Crystal; System; Functional; Mean length of its Mg-F bonds to the surface (before the kick) [Å]; Length of its F-Mg bond to the surface (before the kick) [Å]; Mg-F bond length within the group (before the kick) [Å]; Total Bader charge of the group (before the kick) [e]; Bader charge of the kicked Mg (before the kick) [e]; Mean Bader charge of the F bonded to it (before the kick) [e]
(100) surface of MgO, initially bare, where 2.8 O per nm² are each replaced by 2 F; recoil ejection of MgF from the surface, kick along the outward normal to the group MgF as a whole with ligands that it shared with its neighbours, which has 3 Mg-F and 1 F-Mg bonds to the surface and whose Mg is outermost, 1.41 nm² cell at 0 K; r2SCAN meta-GGA; 1.95; 1.94; 1.96; 0.87; 1.74; -0.87